DFT results

At the r2SCAN+rVV10 level, a surface Ir atom (bonded to 9 Ir, and to Ti of the adsorbate; 0.1 Å above the adsorbate-free surface's top heavy atom; one of 3 alike) beside the adsorbed product of the step TiCl3* → TiCl2* + Cl* (earlier: TiCl4 dissociates at its bond to Cl) on bare Ir(111) (coverage 0.98 per nm²) (remark: the product may have lower forms) shows a minimum Ir–Ir bond length of 2.63 Å, an upper end of the Ir–Ir bond-length range of 2.82 Å and a d(Ir–Ti_ads) of 2.40 Å.